Calculated properties

Q: What does r2SCAN give for phosphorus substituted for silicon at the (011) twin boundary in MnP-structured NiSi (solute coverage 1.51 atoms/nm²)?
A: The closest P-Ni approach is 2.18 angstrom, the closest P-Si approach is 2.64 angstrom, the Bader charge on the phosphorus solute is -0.34 e and the grain boundary expansion relative to the clean boundary, measured along the boundary normal is 0.01 angstrom.

Q: What does r2SCAN give for the Σ9 (221) symmetric tilt grain boundary about the [1-10] axis in CsCl-type NiAl with P in place of Al (solute coverage 4.06 atoms/nm²) (remark: a lower structure may exist; the solute changed the boundary's structure)?
A: The closest P-Ni approach is 2.17 angstrom, the closest P-Al approach is 2.56 angstrom, the Bader charge on the phosphorus solute is -0.89 e and the grain boundary expansion relative to the clean boundary, measured along the boundary normal is -0.09 angstrom.